First-principles data

According to PET-MAD-S 1.6+D3(BJ) (machine-learned potential), a nanosheet of SnSiS2Se2 (remark: doubtful: the cell and its end members may not have kept one structure) has an energy of mixing from SiSSe and SnSSe as such sheets of 54.37 meV/atom.